Computed values

WC run on Cu₆InPd₆Sn₂ (space group C2/m, monoclinic) (remark: doubtful: it includes the strain energy of another functional's geometry) finished: formation energy referenced to the C2/m phases of Pd₂Cu₂Sn and Pd₂Cu₂In = 1.451 meV per atom